amorphous Al41Sr30Si29 oxide by a learned potential -> mass density ρm 3.221 g/cc, atomic density (N) 69.720 atoms/nm³, average cation coordination number 4.934